compound  functional  adatom–Ru bond length (shortest) at the lowest-barrier diffusion transition state [Å]  adatom z coordinate at the saddle point of the easiest hop, with the clean surface's topmost atom at z = 0 [Å]  QTAIM (Bader) charge at the saddle point of the lowest-barrier hop [e]  adatom local spin magnetic moment, magnitude, by Hirshfeld analysis at the saddle of the minimum-barrier hop [μ_B]
single germanium atom on the (10-10) face of ruthenium  PBEsol  2.35  1.51  0.14  0.00